{"formula": "bare Cu(111)", "case": "surface Cu atom (bonded to 9 Cu, and to Cl of the adsorbate; level with the adsorbate-free surface's top heavy atom; one of 6 alike) beside reacted SO2Cl2 (split into O2S (on Cu) and 2 × Cl (on Cu)), coverage 1.14 per nm²", "xc": "r2SCAN+rVV10", "remark": "other products may be lower", "smallest bond length d(Cu–Cu) [angstrom]": 2.50, "longest Cu-Cu bond distance [angstrom]": 2.60, "r(Cu_surf–Cl_ads) [angstrom]": 2.39}